Computed values

1. c-[C(C)CCHC(CC)CHCH]* → CCHC(CC)CHCHCC* on Ru(0001): r²SCAN+rVV10//rev-vdW-DF2 (remark: not checked against measurements) surface reaction energy ΔE, each adsorbate in its own cell -0.18 eV
2. the reaction Mo(C2H4)Cl4* → MoCl4* + C2H4* on Mo(110): optB88-vdW//rev-vdW-DF2 (remark: this method puts whole depositions too far uphill) surface reaction energy ΔE, each adsorbate in its own cell -0.95 eV